Simulation summary

We ran HSE06 on r2SCAN geometries on an In atom (bonded to 6 O; 2.78 Å from the defect) at interstitial H (charge -1; as a hydroxyl; nearest metals In at 2.8 Å, In at 2.8 Å, In at 2.9 Å, In at 3.0 Å and In at 3.1 Å) in amorphous multicomponent oxide with In, Ga and Zn cations in a mole ratio of 2:1:1 (remark: such values missed their lab check, which had only other elements; a learned potential made the glass; it may ionize in a larger cell; metals trap two of the electrons, and in HSE06 such forms are almost never as stable as charge +1; includes a lasting rearrangement of the glass) and found that its indium-115 quadrupolar coupling C_Q is -317 MHz.
When the gas-phase dissociation TaBr⁺ → Ta⁺ + Br is calculated with ωB97M-V//ωB97X-D3(BJ) (remark: not checked against measurements; includes a large, rough spin-orbit shift; an atom's spin-orbit lowering may be too small), the E_diss at 0 K is 3.68 eV.
We ran HSE06 hybrid DFT on a Mn substitutional on Sn in rutile tin(IV) oxide (space group P4₂/mnm) (ground-state configuration in each charge state) (remark: not checked against measurements) and found that its defect relaxation volume in charge state +1 at EF = E_VBM is -7.4 Å^3 and its relaxation volume at charge +1, Fermi level at the bottom of the conduction band is 1.4 Å^3.
We ran r2SCAN+rVV10 on a free-standing (101) film of 8 cation layers cut from polar orthorhombic (Pca21) HfO2 (polar axis c, with 3 HF taken up on each face per 36 Å² cell) (remark: not checked against measurements; it may have no barrier to the lower form; only metastable) and found that its mean cation–anion bond length in cation layer 7 (numbered from the positively polarized face) is 2.119 Å and its mean cation–anion bond length in cation layer 8 (numbered from the positively polarized face) is 2.097 Å.
We ran r2SCAN+rVV10 on the reaction Si-N + HF → Si-F + H-N of one molecule with one Si-N bond in a-SiCN:H (21 at.% H, Si₄₆N₃₂C₂₆H₂₈) (at one 1.73 Å bond picked as typical, with the attacked Si bonded to 2 N and 2 C, and the leaving N to 3 Si at angles of 121° and 122° to the bond, with the molecule beside it, before it reacts) (remark: the glass is a bond-switching model) and found that its Bader effective charge of the Si being attacked is 2.95 e, its Bader charge on the leaving N atom is -2.30 e, its Bader charge on the F atom of the molecule is -0.80 e and its net Bader charge on the transferring H is 0.66 e.
We ran BEEF-vdW on rev-vdW-DF2 geometries on an ordered monolayer of the silanetriol C12H28O3Si (O-H* + R-Si(OH)3 → O-Si(OH)2R* + H2O, R = dodecyl) on OH-terminated α-Al₂O₃(0001) with a bridging OH density of 15.3 nm⁻² (areal density 5.11 nm⁻², 1-molecule supercell) (remark: not checked against measurements; the silanes aren't cross-linked) and found that its energy change per molecule on reaction of the gas with the uncoated surface (negative if energy is released) is -0.30 eV.
When tetragonal (P42/nmc) Hf0.5Zr0.5O2 with Sn on 18.8% of the cation sites (stress-free, one quasi-random Hf13Zr13Sn6O64 cell) is calculated with r2SCAN+rVV10, the ECN of Sn is 5.7, the mean bond length at Sn sites is 2.065 Å, the ECN of Hf is 6.2, the mean bond length at Hf sites is 2.121 Å, the ECN of Zr is 6.3 and the mean bond length at Zr sites is 2.139 Å.
When a Zn atom (bonded to 4 O; 3.73 Å from the defect) at an O vacancy holding one H (charge -1; as H on metal; the missing O was bonded to 2 Ga and 1 Zn; nearest metals Zn at 1.2 Å, Ga at 1.8 Å, Ga at 2.2 Å, Zn at 3.1 Å and Zn at 3.6 Å) in amorphous multicomponent oxide with In, Ga and Zn cations in a mole ratio of 1:3:2 is calculated with r2SCAN meta-GGA (remark: such values missed their lab check; a learned potential made the glass; metals trap two of the electrons, and in HSE06 such forms are almost never as stable as charge +1; includes a lasting rearrangement of the glass; the sign means little, as η is near 1), the ⁶⁷Zn NQCC (C_Q) is -22.5 MHz and the electric-field-gradient (EFG) asymmetry η is 0.98.